amorphous InGaZnO4, In atom (neighbours O at 2.08, 2.14, 2.21 and 2.30 Å; H at 1.73 Å; nearest metal Zn at 3.23 Å; 1.73 Å from the defect) at interstitial H (charge -1; as H on metal; nearest metals In at 1.7 Å, Ga at 1.9 Å, Ga at 2.9 Å, In at 3.4 Å and In at 3.5 Å) by r²SCAN (remark: such values missed their lab check, which had only other elements; a learned potential made the glass; usually not the lowest form at this charge) => quadrupole coupling C_Q of ¹¹⁵In -420 MHz, field-gradient asymmetry η 0.23